Simulation summary

At the GGA-PBEsol level, ZnSnBr<sub>6</sub> in R-3, no. 148 shows a mean electron effective mass of 0.27 m_e.
At the AM05 level, ZB GaAs ((001)-plane biaxial strain: -3%, cell clamped out of plane) shows a mean electron effective mass of 0.03 m_e. In the lab, unstrained GaAs (zincblende, F-43m) shows an electron mass of 0.068 m_e (300 K).
At the r²SCAN level, cubic perovskite CaHfO3 in Pm-3m (at 9 GPa) shows a mean electron effective mass of 0.50 m_e.
At the GGA-PBEsol level, thortveitite-type Lu<sub>2</sub>Si<sub>2</sub>O<sub>7</sub> (ε<sub>biax</sub> = +2% in the (010) plane) shows a mean electron effective mass of 0.45 m_e.
According to SCAN, Al<sub>6</sub>MoO<sub>12</sub> in R-3, no. 148 (applied [11-20]–[1-100] shear of +1.12%) (remark: doubtful) has a mean electron effective mass of 6.69 m_e.
At the r²SCAN level, In<sub>2</sub>CdF<sub>4</sub> in I4/mmm, no. 139 shows a mean electron effective mass of 0.49 m_e.
At the LAK level, brannerite-type ThTi<sub>2</sub>O<sub>6</sub> (ε_[001] = +1%, uniaxial) (remark: doubtful) shows a mean electron effective mass of 2.03 m_e.
According to vdW-DF-cx, MgZn5O6 in R3 (-2% biaxial strain in the (0001) plane) has a mean electron effective mass of 0.19 m_e.